compound; space group; system; theory; remark; result
reaction Sc(CH3NCH2)(N(CH3)2)* → Sc(N(CH3)2)* + CH3NCH2* on Sc/Si-terminated ScSi(010) (axes c < a < b); -; -; harmonic transition-state theory on rev-vdW-DF2; this method missed its lab check on barriers; "log10 of the forward rate coefficient in s⁻¹ at 200 °C -8.5; log10 of the forward rate coefficient in s⁻¹ at 300 °C -4.7; log10 of the forward rate coefficient in s⁻¹ at 400 °C -2.0; log10 of the site-normalized backward rate constant in s⁻¹ at unit coverages, 300 °C 9.2"
pristine Pd(111); -; "C atom (bonded to 3 F and C; one of 2 alike) of intact adsorbed hexafluoroacetylacetone (enol), coverage 0.95 × 10¹⁴ cm⁻²"; RPBE ΔSCF on r2SCAN+rVV10 geometries; not checked against measurements; core-level C 1s binding-energy shift (relative to C bonded to 3 F and C in gaseous Hhfac, a mean over 2 such atoms, after adding the adsorbate-free surface's work function) -2.51 eV
gas-phase oxygen transfer Ir(Me-amd)(CO) + N2O → IrO(Me-amd)(CO) + N2; -; Me-amd: N,N'-dimethylacetamidinate; transition-state theory with Eckart tunneling on ωB97M-V//ωB97X-D3(BJ); "this method missed its lab check on rates; needs a change of spin, so may be far slower; strong spin-orbit coupling is left out; a far lower saddle may exist"; "log10(k∞/k_coll) at 100 °C on the singlet surface -5.6; log10(k∞/k_coll) at 200 °C on the singlet surface -5.5; log10(k∞/k_coll) at 300 °C on the singlet surface -5.5; log10(k∞/k_coll) at 400 °C on the singlet surface -5.4"
a-SiO2 surface with 4.1 Si-CH3 moieties per nm²; -; one impact of a neutral 15 eV Ar atom, θ = 0°, aim point 0.1 Å from the topmost Si atom, impact parameters 1.28 Å to H at 1.7 Å above the top and 1.40 Å to C at 0.8 Å above the top, T = 0 K, depth positive below the host's topmost atom and negative above; r2SCAN molecular dynamics; "the total energy wasn't well conserved; one trajectory, not a mean; a learned potential made the glass"; "potential energy change ΔV at 1.3 fs along the trajectory -0.01 eV; potential energy change ΔV at 8.8 fs along the trajectory 0.06 eV; potential energy change ΔV at 16.3 fs along the trajectory 0.50 eV; potential energy change ΔV at 23.8 fs along the trajectory 1.49 eV; potential energy change ΔV at 32.8 fs along the trajectory 2.96 eV; potential energy change ΔV at 44.8 fs along the trajectory 7.77 eV"
F-43m InSb containing 9.0×10²⁰ cm⁻³ of Bi_Sb defects (6.25% of Sb sites); -; periodically repeated neutral impurity, at the pure host's r2SCAN+rVV10 lattice constants, SOC not included; HSE06 on r2SCAN geometries; not checked against measurements; "conduction band velocity normalized to the undoped band's at the level one electron per dopant would reach (corrected for the dopant array's band folding) 1.02; spectral weight retained by the unfolded CB at the energy that one electron per dopant would fill it to 98 %; Bi contribution to the conduction band at the energy reached by filling it with one electron per dopant 3.1 %; fraction of the conduction band on the replaced host atom prior to doping, at the filling level for one electron per dopant 3.0 %"
vapor-phase conversion of RhCl(CO) into RhH(SiCl3)Cl(CO) via SiHCl3 oxidative addition; -; -; r2SCAN-D4//ωB97X-D3(BJ); the same calculation in ωB97M-V missed its lab check on transition metals' reaction enthalpies; 298 K reaction enthalpy -213.3 kJ mol⁻¹
RhSi; Pnma; vacancy-mediated migration of tin, substitutional on the Si site, paired with a Si vacancy, b < a < c setting, chemical potentials limited by the elemental phases or spontaneous vacancy formation, competing compounds neglected; RPBE on r2SCAN geometries; "the same calculation in r2SCAN missed its lab check; diffusion in real samples may be far faster"; "activation energy of diffusion with equilibrium vacancies, Rh-rich 2.20 eV; activation energy of diffusion with equilibrium vacancies, Si-rich 3.78 eV"
undercoordinated Si atom with a dangling bond and bonds to one O and two Si near the dielectric-semiconductor interface in model 2 of the HfO2/SiO2/Si(001) stack; -; 0.5 Å into the Si from interface 1, the upper (001) face of Si against SiO2, total charge 0, reaction: Si• + H2O → Si-OH + H; r2SCAN+rVV10; "one path at one site in one model; the released atom ends up bonded, not free; not checked against measurements"; "energy of the initial state with respect to the neutral dangling bond plus free H2O -0.52 eV; saddle-point energy relative to the neutral dangling bond and H2O at infinite separation -0.14 eV; final-state energy, EFS, with the bare neutral dangling bond and H2O in the gas phase as the energy zero -2.17 eV"